MS1 gives Co2MnPd intermetallic in P4/nmm, tetragonal a calculated band-gap energy of 0.0 eV.
LAK predicts that cubic SrTiO3 has a calculated band-gap energy of 2.4 eV. In the lab, it shows a band gap of 3.2 eV (bulk).